Computed values

| Crystal | Space group | Theory | Energy of mixing from In2Ga3P3Se3 and In2Ga3P3Te3 in the Pmm2 structure [meV/atom] |
|---|---|---|---|
| In2Ga3P3TeSe2 | Pmm2 | MS0 | -7.621 |